CCSD(T)//ωB97X-D3(BJ) gives gaseous OsMe2 (name: dimethylosmium) (remark: not checked against measurements) a vertical ionization potential of 7.56 eV, an IE_ad of 7.54 eV, a vertical electron affinity EA_v of 0.85 eV, an AEA of 1.20 eV and a vertical detachment energy of the anion of 1.95 eV. B2GP-PLYP-D3(BJ)//ωB97X-D3(BJ) predicts that gaseous AuF2 (name: gold difluoride) (remark: not checked against measurements; an electronic state is unsure; not a one-electron transition, so may not be a spectrum's first strong band) has a vertical ionization potential of 12.16 eV.